Compound & Space group & Method & Remark & Result & experiment \\
\hline
GeO$_{6}$SrTe & P312 & HSE06 & - & calculated smallest direct band-gap energy E$_{g}$,dir 5.38 eV & - \\
fergusonite NbO$_{4}$Tb & - & HSE06 & 4f levels left out & calculated smallest direct band-gap energy E$_{g}$,dir 5.49 eV & - \\
AsCaRb & P4/nmm & HSEsol & - & calculated smallest direct band-gap energy E$_{g}$,dir 2.27 eV; calculated density 3.25 g/cm^3; ΔE vs. competing phases -90 meV/atom & - \\
AlLiTe$_{2}$ & I-42d & LDA & - & calculated smallest direct band-gap energy E$_{g}$,dir 2.17 eV & - \\
PdBrCl & C2/m & HSE06 & - & calculated smallest direct band-gap energy E$_{g}$,dir 2.44 eV & - \\
AgBiS$_{2}$ & R-3m & HSE06 & - & calculated smallest direct band-gap energy E$_{g}$,dir 1.92 eV; calculated density 7.07 g/cm^3; ΔE vs. competing phases 20 meV/atom & AgBiS2 (matildite, P-3m1): density = 6.9 g/cm³ \\
Cl$_{14}$Co$_{3}$Tl$_{8}$ & Ima2 & r2SCAN+U+rVV10 & - & calculated smallest direct band-gap energy E$_{g}$,dir 2.82 eV & - \\
CsNaSn$_{2}$ & P2$_{1}$/c & HSE06 & - & calculated smallest direct band-gap energy E$_{g}$,dir 1.27 eV & - \\